ErSeI (Pmmn), 2D form, 2-layer-thick film by r²SCAN+D3(BJ) (remark: not the ground state) → largest local spin magnetic moment μ_spin 2.947 μB
MgV3O4F4 (Pm) by r2SCAN meta-GGA → largest local spin magnetic moment μ_spin 1.781 μB
AgCoCl3 (Cmc21), 2D form, 2-layer-thick film by EV93 (remark: not the ground state) → largest local spin magnetic moment μ_spin 2.521 μB
HfWO5 (Pm), neutral missing W atom (site 2 of 2), 28 atoms per supercell by r2SCAN meta-GGA (remark: doubtful) → largest local spin magnetic moment μ_spin 0.804 μB